Within LAK on r²SCAN geometries, a Zn atom (with a share of the trapped electrons; neighbours O at 1.98, 2.01 and 2.08 Å; nearest metal In at 2.68 Å; 1.86 Å from the defect) at an O vacancy holding one H (charge -1; as H on metal; the missing O was bonded to 1 In and 3 Zn; nearest metals Zn at 1.9 Å, Zn at 2.0 Å, Zn at 2.1 Å, In at 2.2 Å and Zn at 3.1 Å) in amorphous In-Zn oxide (In:Zn = 1:3) (remark: such values missed their lab check; a learned potential made the glass; it may ionize in a larger cell; metals trap two of the electrons, and in HSE06 such forms are almost never as stable as charge +1; the sign means little, as η is near 1) is found to have a ⁶⁷Zn quadrupole coupling C_Q (eQV_zz/h) of -18.1 MHz and a quadrupolar asymmetry parameter ηQ of 0.90.
gaseous Ta(NEt)H3 (name: (ethylimido)trihydridotantalum) was studied in G0W0@ωB97X-D3(BJ)//ωB97X-D3(BJ) (remark: not checked against measurements), where its binding energy of occupied level 7 counted down from the HOMO, degenerate levels counted once equals 15.3 eV, its binding energy of occupied level 8 counted down from the HOMO, degenerate levels counted once equals 16.0 eV, its binding energy of occupied level 9 counted down from the HOMO, degenerate levels counted once equals 19.6 eV, its binding energy of occupied level 10 counted down from the HOMO, degenerate levels counted once equals 22.9 eV and its binding energy of occupied level 11 counted down from the HOMO, degenerate levels counted once equals 26.3 eV.
The etch step (*O)2SiF2 + HF(g) + H2O(g) → (*O)SiF3 + *OH + H2O(g) (HF breaking the Si-O back bond, with H2O as the proton's relay; once the site has reacted with 1 HF) on α-cristobalite SiO2(101) with a single-silanol density of 4.9 × 10^14 cm⁻² (surface unit cell of 1.63 nm²) was studied in HSE06-D3(BJ)//r²SCAN+rVV10 (remark: r2SCAN+rVV10 missed its lab check on barriers; the saddle may be that of another motion), where its relative energy of the transition state, with the separated reactants as zero equals -0.31 eV.
Within r²SCAN on r²SCAN+rVV10 geometries, a free-standing (101) film of 6 cation layers cut from tetragonal (P42/nmc) Hf0.5Zr0.5O2 (indexed on a 3.6 × 3.6 × 5.2 Å cell, Hf and Zr in alternate planes, bare, doped with 1 La for Hf and 1 F for O per 45 Å² cell, dopants in the outermost cation layer) (remark: not checked against measurements; the doped film is only metastable) is found to have a La dopant solution energy vs. hexagonal La2O3 and HF taken in and monoclinic HfO2 and H2O expelled of -2.948 eV per La and a change in vacuum-level discontinuity on dopant incorporation (surface near the dopants minus remote surface) of -0.45 eV.
the dissociation of adsorbed H2O into adsorbed OH and H on Mo(110) with 1.7 preadsorbed ethylbenzene molecules per nm² (1.75 nm² cell, PhEt: ethylbenzene) was studied in r²SCAN+rVV10//rev-vdW-DF2 (remark: the same calculation in rev-vdW-DF2 missed its lab check on clean surfaces' barriers; the search may have missed a lower arrangement of the layer), where its transition-state energy relative to the adsorbed reactant equals 0.48 eV and its Ea,rev (from separately adsorbed products) equals 2.00 eV.
F_O in amorphous In-Ga-Zn-O (In:Ga:Zn = 2:3:1) (O site with Ga–O = 1.87 Å and In–O = 2.12, 2.14 Å before defect formation) was studied in DFT-HSE06 (remark: a learned potential made the glass; not checked against measurements; one site in one model), where its Fermi level, counted upwards from the conduction band minimum, at which the ion takes two electrons and parts into a neutral O vacancy and a distant ion (charge +1) equals 0.33 eV.
Within ωB97X-D3(BJ), the transition state of the gas-phase protolysis ScCp2Cl + HI → ScCpClI + CpH (singlet path) is found to have a r_Sc–C (breaking bond) of 2.49 Å, a bond order (Mayer) of the Sc–C bond undergoing cleavage of 1.52, a r_H–I (breaking bond) of 1.79 Å, a bond order (Mayer) of the H–I bond undergoing cleavage of 0.59, a Sc···I separation in the nascent bond of 2.95 Å and a Mayer bond order of the forming Sc-I bond of 0.51.
Within rev-vdW-DF2 on r²SCAN+rVV10 geometries, the reaction Si-H + HBr → Si-Br + H2 of one molecule with one Si-H bond in a-SiC:H with 42 at.% H (modeled as Si40C44H60) (attack at Si bearing 1 H and 3 C, leaving H attached to 1 Si, one 1.48 Å bond chosen as representative) (remark: barely checked against measurements; the glass is a bond-switching model; probably about 0.2 eV too low, to judge by coupled cluster on molecules) is found to have a TS energy (relative to the isolated molecule and bare glass) of 1.66 eV and an energy barrier relative to the most stable pre-reaction complex at the bond of 1.06 eV.